Computed values

rVV10 predicts that Zr3S5Te (P31m) has a cell volume per atom of 25 Å³ per atom.
DFT (PBEsol) gives HfZrP2S2 (Imm2) a cell volume per atom of 17 Å³ per atom.